Calculated properties

Calculations on the electron-induced ion-pair dissociation of gaseous W(CO)₄(NH₃) into CO⁺ and W(CO)₃(NH₃)⁻ with PBE0-D3(BJ)//ωB97X-D3(BJ) (remark: not checked against measurements) yield an Eth (thermochemical, 0 K) of 14.89 eV. With r2SCAN molecular dynamics, we obtain for the recoil ejection of SiH2 from the surface of Si(111), with one H on each top Si atom, then modified (added H: 3.5 per nm²) (whole SiH₂ group kicked along the outward surface normal, 2 Si–Si bonds to the surface, group's Si atom 0.94 Å below the topmost atom, 1.15 nm² cell, 0 K) (remark: not checked against measurements) an estimated final outward KE of escaped SiH₂ following a recoil of 6.554 eV of 0.26 eV and an estimated final outward KE of escaped SiH₂ following a recoil of 7.259 eV of 1.14 eV. Calculations on a tetragonal P4mm BaTiO₃(001) ferroelectric capacitor with Rh(001) electrodes under short-circuit boundary conditions (16 cation planes thick, ending in TiO2 below and BaO above, fcc Rh strained to fit the film, abrupt single-domain model, polarized toward the top interface, reached by spontaneous reversal from the opposite polarity, planes counted from the interface that the polarization points away from) with r2SCAN+rVV10 (remark: not checked against measurements) yield a DOS at the Fermi level in cation layer 13 of 0.00058 per eV per cation, a DOS at the Fermi level in cation layer 14 of 0.00013 per eV per cation, a DOS at the Fermi level in cation layer 15 of 0.011 per eV per cation and a DOS at the Fermi level in cation layer 16 of 0.017 per eV per cation. Calculations on vacancy-compensated Mg-doped ZrO₂ (monoclinic, P21/c) with 3.12% Mg on cation sites and 1.56% vacancies on O sites (0% biaxial strain relative to the polar phase's (111) plane, lowest-energy orientation for this phase, one Zr₃₁MgO₆₃ SQS cell) with r2SCAN+rVV10 (remark: not checked against measurements; the monoclinic phase is strongly distorted) yield a computed bandgap energy (counting any defect levels) of 4.26 eV. With LC-ωPBE-D3(BJ)/SMD//B3LYP-D4, we obtain for the aqueous cleavage of the Si-O bond of Si(OH)2(O⁻)-OSiH3 (a cluster model of SiO2 in an alkali) by F⁻ (microsolvated by 3 extra waters, 1 mol/L etchant, associative route) (remark: this method missed its lab check; continuum solvation is poor at so high a charge) a largest free energy barrier at 25 °C measured from the reactants or any preceding minimum of 63.7 kJ/mol and a log10(k_Eyring/s⁻¹) per bond at 25 °C with 1 mol/L etchant of 1.6. With ωB97M-V//ωB97X-D3(BJ), we obtain for the gas-phase dissociative electron attachment e⁻ + Hthd → (CH3)3CCCHC(O)C(CH3)3⁻ + OH (parent molecule: 2,2,6,6-tetramethyl-3,5-heptanedione (enol)) (remark: not checked against measurements) an Eth (thermochemical, 0 K) of 3.64 eV. With r2SCAN-D4//PBE0-D3(BJ), we obtain for the gas-phase reaction Ru(CO)4(OH2) → Ru(CO)4 + H2O (remark: this method missed its lab check) a BDE_298 of 42.2 kJ/mol. With r2SCAN ΔSCF, we obtain for an O atom (of a hydroxyl; neighbours Ga at 1.90 Å (which has 4 O), In at 2.28 Å (6 O), In at 2.56 Å (7 O); H at 0.979 Å; 0.98 Å from the defect) at interstitial H (charge +1; as a hydroxyl; nearest metals Ga at 2.4 Å, In at 2.7 Å, Ga at 3.0 Å, Ga at 3.0 Å and In at 3.1 Å) in amorphous InGaO_x (In/Ga = 1/1) (remark: a learned potential made the glass; without the cell's charged background, about 0.2 eV higher per unit of positive charge) an O 1s core-level binding energy shift relative to the O average in the defect-free film of 1.37 eV.